First-principles data

According to DFT (r2SCAN), a Ga atom (bonded to 4 O; 3.99 Å from the defect) at an O vacancy (charge +2; the missing O was bonded to 1 Ga and 2 Zn; nearest metals Ga at 2.5 Å, Zn at 2.8 Å, Zn at 2.9 Å, In at 3.0 Å and Ga at 3.7 Å) in amorphous InGaZnO4 of low density (4.75 g/cm³) (remark: such values missed their lab check; a learned potential made the glass) has a quadrupole coupling C_Q of ⁷¹Ga of 12.1 MHz and a field-gradient asymmetry η of 0.69.

According to PBE0-D3(BJ)//ωB97X-D3(BJ), the gas-phase dissociation SeCl(NEtMe) → SeCl + NEtMe (remark: not checked against measurements) has a bond dissociation energy at 0 K of 2.26 eV.

At the hybrid DFT (HSE06) level, an O vacancy near the interface of monoclinic-phase HfO2(001) on an amorphous SiO2 layer (d = 3.4 Å from interface 1 into the monoclinic HfO2 layer, site with 3 Hf nearest neighbours) (remark: one site in one model; a metastable level; this method missed its lab check) shows a transition level above valence band of amorphous SiO2 (-1/-2) of 5.74 eV and a transition level below conduction band of amorphous SiO2 (-1/-2) of 1.74 eV.

At the ωB97M-V//r²SCAN+rVV10 level, the reaction PH3(g) + Cl* → PH2* + HCl(g) (exchange with a surface group; the two bonds swap partners) at a surface Si atom that is rebonded to a step on Cl-covered Si(001)-2×1 with rebonded SB steps (4.73 nm² cell) (remark: not checked against measurements; a higher saddle may lie on the way; the saddle covers only a later part of the step) shows an activation barrier (from the adsorbed state) of 1.23 eV, a transition-state energy (relative to the separated reactants) of 0.84 eV and a reverse barrier (from the adsorbed products) of 0.28 eV.